Calculated properties

r2SCAN ΔSCF on r2SCAN+rVV10 geometries gives a surface Hf atom (bonded to 4 O and 2 H, and to Si of the adsorbate; 0.8 Å below the adsorbate-free surface's top heavy atom) beside intact adsorbed SiH4 on bare m-HfO2(001) surface (coverage 0.95 per nm²) (remark: its lab check passed, but had no case like this; the surface is metastable, as it has a lower form; at best metastable, as a reacted form is lower; a bond of the surface opens; less sure for a transition metal in a compound) a core-level Hf 4f7/2 binding-energy shift (relative to the substrate's own line) of -0.09 eV, an initial-state part of the Hf 4f7/2 shift (relative to the substrate's own line) of -0.19 eV and a final-state (screening) part of the Hf 4f7/2 shift (relative to the substrate's own line) of 0.10 eV.
LAK on r2SCAN geometries predicts that a Ga atom (bonded to 5 O; 3.66 Å from the defect) at an O vacancy holding one H (charge -1; as H on metal; the missing O was bonded to 3 Ga and 1 Zn; nearest metals Ga at 1.5 Å, Ga at 1.8 Å, Zn at 2.2 Å, Ga at 2.4 Å and Zn at 3.4 Å) in amorphous multicomponent oxide with In, Ga and Zn cations in a mole ratio of 1:4:1 (remark: such values missed their lab check; a learned potential made the glass; it may ionize in a larger cell; metals trap two of the electrons, and in HSE06 such forms are almost never as stable as charge +1) has a quadrupole coupling C_Q of ⁷¹Ga of 17.0 MHz.
r2SCAN with HSE06 band edges predicts that Ca on Al's site in Al7BN8 [Cm] (an ordered alloy, on the 4b site with 4 N neighbours at a mean 1.90 Å, with the pure elements as reservoirs) (remark: a lower state may be missing; not converged with the cell's size; not checked against measurements) has a formation energy with Fermi level in mid gap of 3.02 eV and a most stable charge with Fermi level in mid gap of -1 e.
ωB97M-V//ωB97X-D3(BJ) gives gaseous SbCl2(NEt2) (name: dichloro(diethylamido)antimony) (remark: the ion is at best metastable) a change in the cation's energy on relaxing from the neutral's geometry of -0.56 eV.
optB86b-vdW on r2SCAN geometries predicts that Sc diffusion by exchange with a vacancy in Al3Ni2 [P-3m1] (starting from Sc on Ni's site and a vacancy of Ni, whose lowest pair has Sc moved to Al's site) (remark: not checked against measurements; an upper bound; activation energies built on it missed their lab check) has a migration barrier (within the (001) plane) of 2.29 eV, a upper bound on the migration barrier (in all three dimensions) of 2.39 eV and a top of the highest hop in which the guest moves (above the lowest guest-vacancy pair) of 1.53 eV.
rev-vdW-DF2 predicts that an ordered monolayer of the thiol C12H23F3S (R-SH → RS* + ½ H2, R = 12,12,12-trifluorododecyl) on clean Ir(111) single-crystal surface (4.49 molecules per nm², 2 per cell) (remark: not checked against measurements) has a work function of the uncoated surface of 5.78 eV.
r²SCAN predicts that cleavage fracture on (100) planes in palladium monosilicide [Pnma] (MnP-type structure, axes b < a < c, cut between atomic planes 0.83 Å apart, with Si outermost on both sides) has a traction (at a rigid opening of 1.4 Å) of 12.9 GPa, a traction (at a rigid opening of 1.9 Å) of 5.66 GPa, a traction (at a rigid opening of 2.6 Å) of 1.50 GPa and a traction (at a rigid opening of 3.6 Å) of 0.37 GPa.
LAK on r2SCAN geometries gives a Ga atom (neighbours O at 1.85, 1.88 and 1.88 Å; H at 1.66 Å; nearest metal Ga at 2.97 Å; 1.66 Å from the defect) at an O vacancy holding two H (charge 0; as two H on metals; the missing O was bonded to 3 Ga; nearest metals Ga at 1.8 Å, Ga at 1.9 Å, Ga at 2.0 Å, Ga at 2.8 Å and Ga at 3.2 Å) in amorphous Ga2O3 (remark: such values missed their lab check; a learned potential made the glass) a quadrupole coupling C_Q of ⁷¹Ga of -13.8 MHz and a field-gradient asymmetry η of 0.61.
rev-vdW-DF2//r2SCAN+rVV10 predicts that N-adsorbed W(110) (θ = 14.2 N/nm², initially adsorbate-free surface) (0.85 nm² cell) (remark: a rebuilt layer, which a real surface needn't reach; r2SCAN+rVV10 missed its lab check on level shifts) has a work function of 5.04 eV and a change in work function from the unmodified surface of 0.04 eV.
rev-vdW-DF2 gives the band of the rock of SiH3 bonded to Ge (2 modes per cell) at the reacting site after the step SiH4(g) → SiH3* + H* (at the two atoms of one dimer (bare Ge and bare Ge)) on otherwise Cl-covered Ge(001)-2×1 (2.6 nm² cell) (remark: the product may have lower forms) a harmonic wavenumber (intensity-weighted mean) of 487 cm-1.
r²SCAN gives the Be-Be pair (Be_Al–Be_Al) in wurtzite aluminium nitride (in its lowest form at each charge) (remark: not checked against measurements) a relaxation volume (charge -1, Fermi level at the valence band top) of -6.1 Å³, a relaxation volume (charge -1, Fermi level at the conduction band bottom) of -12.8 Å³, a slope of the formation energy with tensile biaxial strain in the (001) plane (charge -1, Fermi level at the valence band top) of 59 meV/%, a slope of the formation energy with tensile strain under uniaxial stress along [100] (charge -1, Fermi level at the valence band top, minimum over orientations) of 21 meV/% and a slope of the formation energy with tensile strain under uniaxial stress along [100] (charge -1, Fermi level at the valence band top, maximum over orientations) of 22 meV/%.
r²SCAN predicts that an O atom (bonded to 1 In, 1 Ga and 1 Zn; to 1 In, 2 Ga and 1 Zn without the defect; 1.39 Å from the defect) at an O vacancy (charge +2; the missing O was bonded to 1 In, 2 Ga and 1 Zn; nearest metals In at 2.0 Å, Ga at 2.3 Å, Zn at 2.4 Å, Ga at 2.4 Å and In at 2.7 Å) in amorphous multicomponent oxide with In, Ga and Zn cations in a mole ratio of 1:3:2 (remark: not checked against measurements; a learned potential made the glass; includes a lasting rearrangement of the glass; without the cell's charged background, about 0.2 eV higher per unit of positive charge; with the core hole its sign may differ) has an initial-state O 1s binding-energy shift (relative to its element's mean in the defect-free film) of 0.07 eV and an initial-state O 1s binding-energy shift (relative to the same atom without the defect) of 0.40 eV.